* Pt/o-ZrO2/Pt stack in short circuit ((001)-oriented Pca2_1 film, (110)-oriented metal), 8 cation planes thick, fcc Pt strained to fit the film, abrupt single-domain model, polarization counted from cubic fluorite, polarized from bottom to top, with one O moved from the film's outermost layer into the electrode at the top interface, one per 80 Å², neutral cell, planes counted from the interface that the polarization points away from: r2SCAN+rVV10 (remark: not checked against measurements; the electrode is strained by up to 5.3%; an electrode reconstructed; the defect may be spread over several sites) mean Bader charge per cation in cation plane 7 2.67 e, mean Bader charge per cation in cation plane 8 2.48 e
* wurtzite-type Al0.67Sc0.33N(0001) capacitor with Si-terminated CoSi2(111) electrodes at zero bias, 8 cation planes thick, ordered alloy with zigzag chains of the rarer cation, fluorite-type CoSi2 strained to fit the film, abrupt single-domain model, polarized from bottom to top, with one N vacancy in the outermost layer at the top interface, one per 83 Å², neutral cell, planes counted from the interface that the polarization points away from: r2SCAN+rVV10 (remark: not checked against measurements; an electrode reconstructed) mean Bader charge per cation in cation plane 7 2.22 e, mean Bader charge per cation in cation plane 8 2.03 e